Compound, System, Theory, Remark, Thermodynamic charge transition level ε(0/-1) referenced to the GaN valence band maximum [eV], "E_C − E_t (0/-1, GaN) [eV]", 0/-1 trap level above the valence band edge of amorphous Al2SiO5 [eV], "E_C − E_t (0/-1, a-Al2SiO5) [eV]"
interstitial O near the Al2SiO5/GaN(0001) interface, "3.1 Å into the amorphous Al2SiO5 from interface 2, the N face, (000-1), of GaN against Al2SiO5, bonded to 1 Al + 1 O at charge +1, bonded to 1 Al + 1 Si at charge -2", HSE06, one site in one model; a metastable level; the defect moves or rebonds away from this site; this method missed its lab check, 2.12, 1.09, 3.02, 2.70